First-principles data

LAK on r2SCAN geometries gives the F-43m GaAs host with cadmium incorporated at 3.7% of the gallium lattice positions (8.1×10²⁰ cm⁻³) (periodic dopants in charge state q = 0, undoped lattice parameters from r2SCAN, w/o SOC) (remark: the same calculation in HSE06 missed its lab check) an increase in the optical gap ΔE$_{g}$,opt (undoped host, rigid bands, equal hole density) of 0.454 eV, a rigid-band optical mass of the undoped host at the same hole density of 0.431 m₀ and a rigid-band unscreened plasma energy of the pristine host at equal hole density of 1.61 eV.
DFT (r2SCAN) gives SnO2 (P42/mnm) with Cl on 1.04% of the O sites (5.7×10²⁰ cm⁻³) (periodic array of neutral dopants, at the undoped r2SCAN lattice, site symmetry mm2, no spin-orbit coupling) (remark: the same calculation in HSE06 missed its lab check; another form is close in energy, and other methods may prefer it) an optical band gap widening of the undoped host with the same number of electrons in the rigid-band model of 1.027 eV, an optical effective mass m*$_{opt}$ from rigidly filling the undoped host's conduction band with as many electrons of 0.344 m₀ and an unscreened plasma frequency ħω_p (rigid-band model of the undoped host, same electron density) of 1.52 eV.
DFT (r2SCAN) gives Si-doped InGaZnO$_{4}$ (R3m, 4% of In sites, 4.9×10²⁰ cm⁻³) (non-SOC calculation, crystal with distinct Ga and Zn layers, ordered array of charge-neutral dopants, undoped lattice constants from r2SCAN) (remark: the same calculation in HSE06 missed its lab check) an optical band gap widening of the undoped host with the same number of electrons in the rigid-band model of 0.794 eV, an optical effective mass m*$_{opt}$ from rigidly filling the undoped host's conduction band with as many electrons of 0.354 m₀ and an unscreened plasma frequency ħω_p (rigid-band model of the undoped host, same electron density) of 1.38 eV.
LAK on r2SCAN geometries gives P42/mnm SnO$_{2}$ containing 8.6×10²⁰ Sb atoms/cm³ in place of 3.12% of the Sn atoms (periodic dopants in charge state q = 0, undoped lattice parameters from r2SCAN, w/o SOC) (remark: the same calculation in HSE06 missed its lab check) an optical band gap widening of the undoped host with the same number of electrons in the rigid-band model of 1.238 eV, an optical effective mass m*$_{opt}$ from rigidly filling the undoped host's conduction band with as many electrons of 0.381 m₀ and an unscreened plasma frequency ħω_p (rigid-band model of the undoped host, same electron density) of 1.77 eV.
LAK on r2SCAN geometries gives Sn-doped InGaZnO$_{4}$ (R3m, 4% of In sites, 4.9×10²⁰ cm⁻³) (non-SOC calculation, crystal with distinct Ga and Zn layers, ordered array of charge-neutral dopants, undoped lattice constants from r2SCAN) (remark: the same calculation in HSE06 missed its lab check) an optical band gap widening of the undoped host with the same number of electrons in the rigid-band model of 0.766 eV, an optical effective mass m*$_{opt}$ from rigidly filling the undoped host's conduction band with as many electrons of 0.359 m₀ and an unscreened plasma frequency ħω_p (rigid-band model of the undoped host, same electron density) of 1.37 eV.
LAK on r2SCAN geometries gives germanium (space group Fd-3m) with a substitutional gallium concentration of 1.4×10²¹ atoms/cm³ (3.12 at.%) (periodic dopants in charge state q = 0, undoped lattice parameters from r2SCAN, w/o SOC, CB edge taken as E$_{c}$(L)) (remark: the same calculation in HSE06 missed its lab check) an increase in the optical gap ΔE$_{g}$,opt (undoped host, rigid bands, equal hole density) of 0.877 eV, a rigid-band optical mass of the undoped host at the same hole density of 0.327 m₀ and a rigid-band unscreened plasma energy of the pristine host at equal hole density of 2.40 eV.
TASK on r2SCAN geometries gives GaN (P63mc) with Zn on 6.25% of the Ga sites (2.7×10²¹ cm⁻³) (periodic array of neutral dopants, at the undoped r2SCAN lattice, no spin-orbit coupling) (remark: the same calculation in HSE06 missed its lab check) an increase in the optical gap ΔE$_{g}$,opt (undoped host, rigid bands, equal hole density) of 0.491 eV, a rigid-band optical mass of the undoped host at the same hole density of 1.38 m₀ and a rigid-band unscreened plasma energy of the pristine host at equal hole density of 1.65 eV.
DFT (r2SCAN) gives Zr-doped In$_{2}$O$_{3}$ (Ia-3, 9.5×10²⁰ cm⁻³, 3.12% of In sites substituted) (periodic neutral impurity centers of point group 2, first coordination shell of 6 O, pristine r2SCAN lattice vectors, non-SOC calculation) (remark: the same calculation in HSE06 missed its lab check; another form is close in energy, and other methods may prefer it) an optical band gap widening of the undoped host with the same number of electrons in the rigid-band model of 1.221 eV, an optical effective mass m*$_{opt}$ from rigidly filling the undoped host's conduction band with as many electrons of 0.389 m₀ and an unscreened plasma frequency ħω_p (rigid-band model of the undoped host, same electron density) of 1.84 eV.
TASK on r2SCAN geometries gives GaAs (F-43m) with Zn on 6.25% of the Ga sites (1.4×10²¹ cm⁻³) (periodic array of neutral dopants, at the undoped r2SCAN lattice, no spin-orbit coupling) (remark: the same calculation in HSE06 missed its lab check) a shift of the absorption edge to higher energy of 0.616 eV, a hole effective mass from the plasma frequency of 0.430 m₀ and an unscreened plasma energy ħω_p of 2.10 eV.
LAK on r2SCAN geometries gives Fd-3m Ge_(1−x)Ga_x with x = 0.781% (3.4×10²⁰ substitutional Ga atoms per cm³) (periodic dopants in charge state q = 0, undoped lattice parameters from r2SCAN, w/o SOC, CB edge taken as E$_{c}$(L)) (remark: the same calculation in HSE06 missed its lab check) an increase in the optical gap ΔE$_{g}$,opt (undoped host, rigid bands, equal hole density) of 0.406 eV, a rigid-band optical mass of the undoped host at the same hole density of 0.279 m₀ and a rigid-band unscreened plasma energy of the pristine host at equal hole density of 1.30 eV.
LAK on r2SCAN geometries predicts that R3m InGaZnO$_{4}$ with 11.1% of the Zn atoms replaced by Zr (1.4×10²¹ cm⁻³) (non-SOC calculation, crystal with distinct Ga and Zn layers, ordered array of charge-neutral dopants, undoped lattice constants from r2SCAN) (remark: the same calculation in HSE06 missed its lab check) has an optical band gap widening of the undoped host with the same number of electrons in the rigid-band model of 1.854 eV, an optical effective mass m*$_{opt}$ from rigidly filling the undoped host's conduction band with as many electrons of 0.627 m₀ and an unscreened plasma frequency ħω_p (rigid-band model of the undoped host, same electron density) of 2.45 eV.
TASK on r2SCAN geometries gives the F-43m InAs host with tellurium incorporated at 3.12% of the arsenic lattice positions (5.6×10²⁰ cm⁻³) (neutral dopant repeated periodically, cell clamped at the dopant-free r2SCAN+rVV10 lattice, SO coupling ignored) (remark: the same calculation in HSE06 missed its lab check; the sampled k-points may miss some valleys) an optical bandgap increase of the undoped host with as many excess electrons in a homogeneous neutralizing background of 1.363 eV, an optical effective mass of the undoped host with the same number of electrons added in a jellium background of 0.261 m₀ and an unscreened ħω_p (undoped host, same electron count, jellium background) of 1.71 eV.
LAK on r2SCAN geometries predicts that Hf-doped In$_{2}$O$_{3}$ (Ia-3, 9.5×10²⁰ cm⁻³, 3.12% of In sites substituted) (periodic neutral impurity centers of point group 2, first coordination shell of 6 O, pristine r2SCAN lattice vectors, non-SOC calculation) (remark: the same calculation in HSE06 missed its lab check; another form is close in energy, and other methods may prefer it) has an optical band gap widening of the undoped host with the same number of electrons in the rigid-band model of 1.184 eV, an optical effective mass m*$_{opt}$ from rigidly filling the undoped host's conduction band with as many electrons of 0.392 m₀ and an unscreened plasma frequency ħω_p (rigid-band model of the undoped host, same electron density) of 1.83 eV.
DFT (r2SCAN) gives hexagonal ZnO (P63mc) with In substituting for 6.25% of the Zn atoms (2.6×10²¹ cm⁻³) (periodic dopants in charge state q = 0, undoped lattice parameters from r2SCAN, w/o SOC) (remark: the same calculation in HSE06 missed its lab check) an optical band gap widening of the undoped host with the same number of electrons in the rigid-band model of 1.998 eV, an optical effective mass m*$_{opt}$ from rigidly filling the undoped host's conduction band with as many electrons of 0.584 m₀ and an unscreened plasma frequency ħω_p (rigid-band model of the undoped host, same electron density) of 2.50 eV.
DFT (r2SCAN) gives Fd-3m Ge_(1−x)P_x with x = 1.85% (8.1×10²⁰ substitutional P atoms per cm³) (periodic dopants in charge state q = 0, undoped lattice parameters from r2SCAN, w/o SOC, CB edge taken as E$_{c}$(L)) (remark: the same calculation in HSE06 missed its lab check) an optical band gap widening of the undoped host with the same number of electrons in the rigid-band model of 0.525 eV, an optical effective mass m*$_{opt}$ from rigidly filling the undoped host's conduction band with as many electrons of 0.176 m₀ and an unscreened plasma frequency ħω_p (rigid-band model of the undoped host, same electron density) of 2.52 eV.
DFT (r2SCAN) gives β-Ga2O3 (C2/m) with Ta on 8.33% of the Ga sites (3.2×10²¹ cm⁻³) (periodic array of neutral dopants, site beside 6 O, at the undoped r2SCAN lattice, no spin-orbit coupling) (remark: the same calculation in HSE06 missed its lab check; dopant states pin the Fermi level, so the carrier count is an estimate) an optical band gap widening of the undoped host with the same number of electrons in the rigid-band model of 1.579 eV, an optical effective mass m*$_{opt}$ from rigidly filling the undoped host's conduction band with as many electrons of 0.528 m₀ and an unscreened plasma frequency ħω_p (rigid-band model of the undoped host, same electron density) of 2.36 eV.
HSE06 on r2SCAN geometries gives Mg-substituted InP (F-43m, In-site dopant fraction 6.25%, dopant concentration 1.2×10²¹ cm⁻³) (neutral dopant repeated periodically, cell clamped at the dopant-free r2SCAN+rVV10 lattice, SO coupling ignored) (remark: this method missed its lab check) a shift of the absorption edge to higher energy of 0.607 eV, a hole effective mass from the plasma frequency of 0.548 m₀ and an unscreened plasma energy ħω_p of 1.76 eV.
DFT (r2SCAN) gives β-Ga$_{2}$O$_{3}$:Br (C2/m) with [Br] = 1.6×10²¹ cm⁻³ (2.78% of the O sites) (periodic array of neutral dopants, site beside 3 Ga (1 of them tetrahedral), at the undoped r2SCAN lattice, no spin-orbit coupling) (remark: the same calculation in HSE06 missed its lab check; forms that distort the whole host were lower) an optical band gap widening of the undoped host with the same number of electrons in the rigid-band model of 1.370 eV, an optical effective mass m*$_{opt}$ from rigidly filling the undoped host's conduction band with as many electrons of 0.485 m₀ and an unscreened plasma frequency ħω_p (rigid-band model of the undoped host, same electron density) of 2.12 eV.
TASK on r2SCAN geometries predicts that germanium (space group Fd-3m) with a substitutional phosphorus concentration of 1.4×10²¹ atoms/cm³ (3.12 at.%) (periodic dopants in charge state q = 0, undoped lattice parameters from r2SCAN, w/o SOC, CB edge taken as E$_{c}$(L)) (remark: the same calculation in HSE06 missed its lab check; the sampled k-points may miss some valleys) has an optical bandgap increase of the undoped host with as many excess electrons in a homogeneous neutralizing background of 0.659 eV, an optical effective mass of the undoped host with the same number of electrons added in a jellium background of 0.193 m₀ and an unscreened ħω_p (undoped host, same electron count, jellium background) of 3.12 eV.
LAK on r2SCAN geometries predicts that InP (F-43m) with Te on 3.12% of the P sites (6.1×10²⁰ cm⁻³) (periodic array of neutral dopants, at the undoped r2SCAN+rVV10 lattice, no spin-orbit coupling) (remark: the same calculation in HSE06 missed its lab check; the sampled k-points may miss some valleys) has an optical bandgap increase of the undoped host with as many excess electrons in a homogeneous neutralizing background of 0.883 eV, an optical effective mass of the undoped host with the same number of electrons added in a jellium background of 0.292 m₀ and an unscreened ħω_p (undoped host, same electron count, jellium background) of 1.70 eV.
TASK on r2SCAN geometries predicts that the F-43m GaAs host with sulfur incorporated at 1.56% of the arsenic lattice positions (3.4×10²⁰ cm⁻³) (periodic dopants in charge state q = 0, undoped lattice parameters from r2SCAN, w/o SOC) (remark: the same calculation in HSE06 missed its lab check; the sampled k-points may miss some valleys) has an optical bandgap increase of the undoped host with as many excess electrons in a homogeneous neutralizing background of 0.584 eV, an optical effective mass of the undoped host with the same number of electrons added in a jellium background of 0.188 m₀ and an unscreened ħω_p (undoped host, same electron count, jellium background) of 1.59 eV.
TASK on r2SCAN geometries predicts that hexagonal ZnO (P63mc) with F substituting for 6.25% of the O atoms (2.6×10²¹ cm⁻³) (periodic dopants in charge state q = 0, undoped lattice parameters from r2SCAN, w/o SOC) (remark: the same calculation in HSE06 missed its lab check) has an optical band gap widening of the undoped host with the same number of electrons in the rigid-band model of 1.948 eV, an optical effective mass m*$_{opt}$ from rigidly filling the undoped host's conduction band with as many electrons of 0.559 m₀ and an unscreened plasma frequency ħω_p (rigid-band model of the undoped host, same electron density) of 2.55 eV.
DFT (r2SCAN) gives Ge (Fd-3m) with Sb on 0.781% of the Ge sites (3.4×10²⁰ cm⁻³) (periodic array of neutral dopants, at the undoped r2SCAN lattice, no spin-orbit coupling, conduction band edge taken at L) (remark: the same calculation in HSE06 missed its lab check; the sampled k-points may miss some valleys) an optical bandgap increase of the undoped host with as many excess electrons in a homogeneous neutralizing background of 0.370 eV, an optical effective mass of the undoped host with the same number of electrons added in a jellium background of 0.145 m₀ and an unscreened ħω_p (undoped host, same electron count, jellium background) of 1.80 eV.
LAK on r2SCAN geometries predicts that Ge-substituted GaN (P63mc, Ga-site dopant fraction 2.08%, dopant density 9.2×10²⁰ cm⁻³) (periodic dopants in charge state q = 0, undoped lattice parameters from r2SCAN, w/o SOC) (remark: the same calculation in HSE06 missed its lab check) has an optical band gap widening of the undoped host with the same number of electrons in the rigid-band model of 1.290 eV, an optical effective mass m*$_{opt}$ from rigidly filling the undoped host's conduction band with as many electrons of 0.420 m₀ and an unscreened plasma frequency ħω_p (rigid-band model of the undoped host, same electron density) of 1.73 eV.